First-principles data

We ran HSE06 on a silicon–oxygen divacancy (VSi–VO) in alpha-quartz silica (remark: v_O–v_Si(-4) may not be converged) and found that its metastable (-4/-3) defect level above the top of the valence band is 7.59 eV and its metastable (-4/-3) defect level below the bottom of the conduction band is 0.19 eV.
We ran HSE06 on the (101) surface of Cu2InGaTe4 (I-4) (ending in Cu over Te, from the bulk band edges) and found that its VBM depth below vacuum is 5.14 eV.